Computed values

Ca₂La₂PdPt₂ (C2/m); r2SCAN; states at the Fermi level: 0.50 per eV per atom